Computed values

Compound & Symmetry & Case & experiment & Functional & Remark & Result \\
\hline
BaSrGa2Si2 & Pmm2 & - & - & HSE06 & - & theoretical band-gap energy 0.00 eV \\
CaMgSn & P63mc & - & - & HSE06 & doubtful: it includes the strain energy of another functional's geometry & formation energy -0.56 eV atom⁻¹ \\
orthorhombic Ca2BiSb2 & Immm & - & - & PET-MAD-S 1.6 (machine-learned potential) & - & cell volume per atom 30.5 A^3/atom \\
hexagonal VAl5 & P6_322 & - & - & PBEsol & - & cell volume per atom 15.0 A^3/atom \\
wurtzite AlN & P63mc & +0.75% shear strain between [0001] and [1-100] & unstrained AlN (P63mc): band gap = 6.28 eV & HSE06 & - & theoretical band-gap energy 5.64 eV \\
alpha-silver gallium oxide & R-3m & +1.5% uniaxial deformation along [1-100] & unstrained AgGaO2 (α, delafossite, R-3m): band gap = 2.38 eV & BLYP & - & theoretical band-gap energy 0.78 eV \\
Sr6AsN & C2/m & - & - & r2SCAN & - & lowest Γ-point phonon frequency excluding acoustic modes (imaginary reported as negative) 53.14 1/cm \\
orthorhombic potassium aurate & Cmcm & - & - & r2SCAN & - & formation energy -0.90 eV atom⁻¹ \\
LiZn2GaAl & I-4m2 & - & - & PET-MAD-S 1.6 (machine-learned potential) & without LO-TO splitting & maximum zone-center phonon frequency (no LO-TO splitting) 277 1/cm \\
tetragonal Mo2RhAl & P4/mmm & - & - & PET-OMAD-S (machine-learned potential) & without LO-TO splitting & maximum zone-center phonon frequency (no LO-TO splitting) 324 1/cm \\
rhombohedral carbon & R-3m & shear strain of +3.6% between the [1-100] and [0001] directions & - & rVV10 & doubtful: the cell may not be fully relaxed & strain energy per atom -0.089 meV per atom; shearing stress (τ) -0.054 GPa \\
SrSnS2 & Pm & - & - & ωB97X & doubtful & theoretical minimum direct band gap 4.335 eV \\